We ran DFT-r2SCAN on the (113) facet of Ca2AuGa5 in No. 38 (remark: on the AuGa side of (113), next to Ca) and found that its r2SCAN H2(g) dissociative chemisorption barrier is 0.244 eV, its r2SCAN H2* dissociation barrier is 0.35 eV and its E_TS(H2 dissociation, r²SCAN) is 0.24 eV.

When Cd2MnTe3 in No. 156 (face: (0 1 4)) is calculated with r²SCAN+rVV10, the Wulff-shape surface energy Σγ_hkl A_hkl/ΣA_hkl is 0.42 J m⁻² and the equilibrium crystal shape (ECS) flatness is 1.

When the (001) facet of Sr2BiV3O11 in No. 2 is calculated with the study of adsorption in HSE06 (starting from r²SCAN's structures), the HSE06 adsorption energy of H is -0.24 eV.

When Bi3IrO7 in No. 63 is calculated with DFT-r2SCAN (remark: the magnetic order is undecided), the net magnetic moment μ is 0.07 Bohr magnetons per atom.

We ran DFT-r2SCAN on KNaSi2O5 in No. 14 and found that its calculated density is 2.70 g cm⁻³, its energy relative to competing phases is -7 meV atom⁻¹ and its cohesive energy is 5.57 eV/atom.

We ran DFT-r2SCAN on Yb2AlSi2 in No. 127 and found that its B_0 is 76 GPa.

When MgIn2Te4 (magnesium indium telluride) in No. 82 is calculated with r²SCAN+rVV10, the E_form is -0.61 eV/atom.

We ran r²SCAN+rVV10 on Cu2CdSnSeS3 in Cm and found that its net magnetic moment μ is 0.00 Bohr magnetons per atom.

We ran DD-r²SCANH with spin-orbit coupling on ZnAlAsS in R3m and found that its DD-r2SCANH minimum direct gap minus fundamental gap is 0.00 eV.

We ran the study of a defect (r²SCAN+rVV10, against HSE06's band edges) on interstitial Cu in Ga4Sb3As in I-42m and found that its defect formation energy E_f (E_F at midgap, most favorable chemical potentials) is 1.49 eV and its midgap interstitial formation energy E_form relative to the elemental phase is 1.49 eV.

When As4S4 (α-realgar, P21/c) is measured, the band gap is 2.4 eV. We ran G0W0 with spin-orbit coupling on As4S4 in C2/c and found that its calculated band gap is 2.88 eV.

We ran r²SCAN+rVV10 on InSbS3 in Pnma and found that its calculated density is 4.67 g cm⁻³, its energy relative to competing phases is -11 meV atom⁻¹ and its cohesive energy is 3.49 eV/atom.

When Cs12SrHg11Sb12Se36 in Cm is calculated with DFT-HSE06, the E_form is -0.65 eV/atom.

When Al32C in P-43m (no spin) is calculated with DFT-r2SCAN, the average volume per atom is 15.9 A^3/atom.

We ran DFT-r2SCAN on CePd2Sn2 in No. 11 (remark: the magnetic order is undecided) and found that its largest site-resolved magnetic moment is 1.03 μ_B, its net magnetization is 0.11 T, its magnitude of the spin polarization at the Fermi level is 11 % and its energy by which FM order is favored over the best competing order is 1 meV per magnetic atom.

We ran a constant relaxation time in r²SCAN with spin-orbit coupling on MgHg2Te3 in No. 9 (temperature: 300, doping: 20) and found that its CRTA Seebeck coefficient α at a p-type carrier density of 10²⁰ cm⁻³ and 300 K is 110 μV/K.